Computed values

Ni5Co3Ru2 in P3m1, Ir(Co) (site 2 of 3), 16.7% Ir-doped; r2SCAN; electronic density of states near the Fermi level (within about 0.4 eV): 1.143 states/eV per atom; spin polarisation near the Fermi level: -38.00 %; total magnetic moment per cell: 15.04 μ_B; max. atomic spin moment m_s: 1.970 μ_B
In2YCsBr6 in R3, In(i)[0], simulation box of 30 atoms; MGGAC; total magnetic moment per cell: 0.971 μ_B; max. atomic spin moment m_s: 0.184 μ_B